formula	system	functional	remark	Arrhenius activation energy of the reaction from the adsorbed state at 250 °C [eV]	lg(A/s⁻¹) for the forward reaction of the adsorbed reactant, T = 250 °C	log10 k_fwd (k_fwd in s⁻¹, adsorbed reactant) at 250 °C	decadic logarithm of the reverse reaction rate constant, k in s⁻¹, at 250 °C	log10 of the reaction probability per surface collision at 250 °C
bare (110) face of molybdenum	reaction Mo(MeCp)(CO)2(NO) → O* + C8H7MoNO2* (Mo(MeCp)(CO)2(NO) = dicarbonyl(methylcyclopentadienyl)(nitrosyl)molybdenum) at a full inhibitor layer of butanethiol (bound by BuSH → C4H9S* + ½ H2; 5.9 per nm²), less one molecule per cell,, A = 1.54 nm², P = 10 Pa	transition-state theory on r2SCAN+rVV10	not checked against measurements; from a constrained structure, not a true saddle; the inhibitors move aside, over an unknown barrier; the rate leaves out the wait in a deeper state, so may be far too fast; the top may be a constrained point on the way into the layer; with estimated vibrations	1.07	12.1	1.8	-35.1	-11.3